Simulation summary

When Te4Se5 in No. 1 is calculated with GGA-PBEsol, the a-axis length is 6.868 Å, the b is 6.896 Å and the length of lattice vector c is 6.918 Å.